Simulation summary

Ba3SiS5 [I4/mcm], T/K = 300 by r2SCAN+rVV10 => size of cubic forces relative to harmonic forces in per cent for classical thermal motion 19, percentage of the inverse lifetime of heat-carrying phonons due to four-phonon collisions 16, percentage contribution of tunneling to thermal conductivity 21
SnCs2F6 [P-3m1] by hybrid DFT (HSE06) => electronic part of the relative permittivity (εel) 2.16, RI 1.47, linear birefringence 0.019, normal-incidence reflectance below the band gap 0.036, high-frequency polarizability α∞ 11.5 Å³ per formula unit
CuYSrTe3 [Cmcm] by r2SCAN+rVV10 and r2SCAN => strongest infrared line wavenumber 137 cm⁻¹, integrated intensity of the strongest infrared absorption band 439 km/mol, summed IR intensity ΣI_IR 1205 km/mol, highest longitudinal-optic (LO) polar mode frequency 195 cm⁻¹
CdAl4Sb4S [R3m] by r2SCAN+rVV10 (remark: without LO-TO splitting) => ω_max(Γ) 441 cm⁻¹
NaCl-type CaSe, CB electrons by r2SCAN + SOC => peak thermoelectric power factor per relaxation time at 300 K 11 ×10¹⁰ W/(m K² s), peak thermoelectric power factor per relaxation time at 600 K 30 ×10¹⁰ W/(m K² s), peak thermoelectric power factor per relaxation time at 900 K 53 ×10¹⁰ W/(m K² s)
YOF [Pnma] by DFT (r2SCAN) => rms displacement u_rms of F along [100] at T = 298 K 0.087 Å, √⟨u_b²⟩ of F at 298 K 0.083 Å, rms displacement of F along c at 298 K 0.084 Å
InAg7 [Fm-3m] by DFT (r2SCAN) => phonon contribution to the Helmholtz free energy (T = 50 K) 18 meV/atom, phonon contribution to the Helmholtz free energy (T = 100 K) 11 meV/atom, phonon contribution to the Helmholtz free energy (T = 200 K) -18 meV/atom, phonon contribution to the Helmholtz free energy (T = 298 K) -59 meV/atom, phonon contribution to the Helmholtz free energy (T = 600 K) -228 meV/atom, phonon contribution to the Helmholtz free energy (T = 1000 K) -512 meV/atom
MoTe2 [P-6m2] by DFT (r2SCAN) => powder SHG coefficient 4.69 pm/V, maximum second-order NLO coefficient d for co-polarized fundamental and SH waves 6.80 pm/V, Miller's rule coefficient Δ 0.002 pm/V
GaInBa2S5 [Cmc21], hole carriers by r2SCAN + SOC => peak thermoelectric power factor per relaxation time at 300 K 4.7 ×10¹⁰ W/(m K² s), peak thermoelectric power factor per relaxation time at 600 K 10 ×10¹⁰ W/(m K² s), peak thermoelectric power factor per relaxation time at 900 K 16 ×10¹⁰ W/(m K² s)
InNiY [P-62m] by DFT (r2SCAN) => a-axis plasma energy 3.0 eV, ωp (E ∥ c) 4.9 eV
Sr2CoMoO6 [C2/m] by r2SCAN+U => relative change in cell parameter a (%) for a relative volume change of 1% 0.35, percent change in lattice parameter b per 1% change in volume 0.35, Δc/c0 in percent at a ΔV/V0 of 1% 0.28
AlBaSiH [P3m1] by DFT (r2SCAN) (remark: signs depend on the cell's orientation) => electrooptic constant r33 -8.47 pm/V, electrooptic constant r51 -0.72 pm/V, electrooptic constant r22 0.47 pm/V, electrooptic constant r13 0.01 pm/V
RhYTe [F-43m] by DFT (r2SCAN) => electronic part of the relative permittivity (εel) 15.0, ε0 − ε∞ 4.03, RI 3.87, linear birefringence 0.000, normal-incidence reflectance below the band gap 0.347, high-frequency polarizability α∞ 13.5 Å³ per formula unit
AuLi3S2 [Ibam] by DFT (r2SCAN) => E_form -1.2 eV per atom
PtCuF6 [P-1], T/K = 600 by DFT (r2SCAN) => lattice contribution to the thermal conductivity 1.8 W m⁻¹ K⁻¹, lattice thermal conductivity without isotope scattering 1.8 W m⁻¹ K⁻¹, κ_lat (grain size 100 nm) 1.6 W m⁻¹ K⁻¹, lattice thermal diffusivity (D_lat) 0.54 mm²/s, volumetric specific heat at constant volume 3.24 MJ/(m³ K), anharmonic linewidth/frequency (heat-capacity-weighted, %) 7.7
ZnHgO2 [R-3m] by r2SCAN + SOC (remark: The undoped crystal's own electrons and holes change the coefficient by 10 μV/K or more up to 10¹⁸ per cm³ at 900 K, and the second set's often at heavier doping and lower temperature too. Those values hang on the gap, and on giving electrons and holes the same relaxation time. r2SCAN usually makes a gap too narrow. HSE06 gives these bands a gap of 2.28 eV) => σaa/τ at zero doping and T = 600 K 0.00019 ×10¹⁸ per Ω m s, σaa/τ at zero doping and T = 900 K 0.013 ×10¹⁸ per Ω m s, ratio of c-axis electrical conductivity to relaxation time at 600 K without doping 0.00041 ×10¹⁸ per Ω m s, ratio of c-axis electrical conductivity to relaxation time at 900 K without doping 0.027 ×10¹⁸ per Ω m s